Zr$_6$Fe$_2$Ga in Immm, #71 was studied in DFT (r2SCAN), where its product of resistivity and electron mean free path along the least favourable axis equals 28.0 ×10⁻¹⁶ Ω m² and its transport spin polarization equals 23 %.

SrMg10Zn2 in Fmmm was studied in DFT (r2SCAN), where its product of resistivity and electron mean free path along the least favourable axis equals 19.3 ×10⁻¹⁶ Ω m².

ScNi2Al3 in P6/mmm was studied in DFT (r2SCAN), where its product of resistivity and electron mean free path along the least favourable axis equals 19.6 ×10⁻¹⁶ Ω m².

Within DFT (r2SCAN), Ti$_2$Pd$_9$Ag in P4/mmm, #123 is found to have a product of resistivity and electron mean free path along the least favourable axis of 29.3 ×10⁻¹⁶ Ω m².